RPBE//rev-vdW-DF2 predicts that the reaction MoH2Cp2* → MoHCp2* + H* on Mo(110) precovered with 4.6 H per nm² (1.75 nm² surface supercell) (remark: the clean surface's value is doubtful) has a change in apparent activation energy relative to the clean surface, both measured from the gas phase of 0.12 eV.

RPBE//rev-vdW-DF2 predicts that N₂H₄* decomposition to 2 NH₂* on the (0001) surface of ruthenium already carrying 1.9 cyclopentadienyl (Cp) groups per square nanometer (cell cross-section 1.59 nm^2) (remark: the clean surface's cell may differ in width) has a change in apparent activation energy relative to the clean surface, both measured from the gas phase of 0.58 eV.